When S(O)2(OH)(OOH) + SiH3(GeH3) → H2SO4 + GeH2(OH)(SiH3) (in water) (pure water as a continuum only, non-dissociated solutes at 1 mol/L) is calculated with DLPNO-CCSD(T)/CBS//B3LYP-D4 plus ωB97M-V/SMD solvation (remark: checked against only a few measurements), the reaction free energy at 25 °C is -380.3 kJ mol⁻¹.

When the aqueous reaction H2O + Ge(OH)(OGeOH) → Ge(OH)2 + Ge(OH)2 (pure water as a continuum only, non-dissociated solutes at 1 mol/L) is calculated with LC-ωPBE-D3(BJ)/SMD//B3LYP-D4 (remark: checked against only a few measurements), the reaction free energy at 25 °C is -5.1 kJ mol⁻¹.

We ran DLPNO-CCSD(T)/CBS//B3LYP-D4 plus ωB97M-V/SMD solvation on SiH2F(SiH3) + HOCl → HCl + SiH2F(OSiH3) (in water) (pure water as a continuum only, non-dissociated solutes at 1 mol/L) (remark: checked against only a few measurements) and found that its reaction free energy at 25 °C is -455.7 kJ mol⁻¹.

When SiF3(SbH2) + H2O2 → SiF3(OSbH2) + H2O (in water) (pure water as a continuum only, non-dissociated solutes at 1 mol/L) is calculated with DLPNO-CCSD(T)/CBS//B3LYP-D4 plus ωB97M-V/SMD solvation (remark: checked against only a few measurements), the reaction free energy at 25 °C is -445.4 kJ mol⁻¹.

When the aqueous reaction Si(NH2)(OSiH3)2(NHSiH3) + H2O2 → SiH3(NH2) + Si(NH2)(OOH)(OSiH3)2 (undissociated molecules at 1 mol/L in pure water, no explicit solvent) is calculated with ωB97M-V/C-PCM//B3LYP-D4 (remark: checked against only a few measurements), the reaction free energy at 25 °C is -19.2 kJ mol⁻¹.

When the aqueous reaction HF + H16Ge10 (SMILES [GeH2]1[GeH]2[GeH2][GeH]3[GeH2][GeH]1[GeH2][GeH]([GeH2]2)[GeH2]3) → H17FGe10 (SMILES [F][GeH]1[GeH2][GeH]2[GeH2][GeH]([GeH3])[GeH2][GeH]([GeH2]1)[GeH2]2) (pure water as a continuum only, non-dissociated solutes at 1 mol/L) is calculated with LC-ωPBE-D3(BJ)/SMD//B3LYP-D4 (remark: checked against only a few measurements; the continuum hydrates HF too weakly), the reaction free energy at 25 °C is 18.9 kJ mol⁻¹.

When HF + SiH2(NH2)2 → SiHF(NH2)2 + H2 (in water) (pure water as a continuum only, non-dissociated solutes at 1 mol/L) is calculated with r²SCAN-D4/SMD//B3LYP-D4 (remark: checked against only a few measurements; the continuum hydrates HF too weakly), the reaction free energy at 25 °C is -139.0 kJ mol⁻¹.

We ran LC-ωPBE-D3(BJ)/SMD//B3LYP-D4 on HF + Si(OH)2(OSiH3)(CH2NH2) → SiF(OH)2(CH2NH2) + SiH3(OH) (in water) (pure water as a continuum only, non-dissociated solutes at 1 mol/L) (remark: checked against only a few measurements; the continuum hydrates HF too weakly) and found that its reaction free energy at 25 °C is -28.0 kJ mol⁻¹.